Simulation summary

transition state for diffusion of B into the Si-terminated MnP-type RhSi(011) surface, b < a < c, 1.3 × 10¹⁴ cm⁻² B, between the most stable sites down to 2.15 Å and from 2.15 to 4.3 Å below the surface; rev-vdW-DF2; z(B) − z(top atoms of clean surface): -3.14 Å; nearest-neighbor B–Si distance: 1.97 Å; nearest-neighbor B–Rh distance: 2.01 Å; net Bader charge of B: -0.45 e